Simulation summary

According to DFT (r2SCAN), NiIrGe2 (space group P2_1/c, No. 14) has a bulk modulus B of 177 GPa. According to r2SCAN+rVV10, Cs4Li3TaAs4 (space group I-42m, No. 121) has a bulk modulus B of 25 GPa.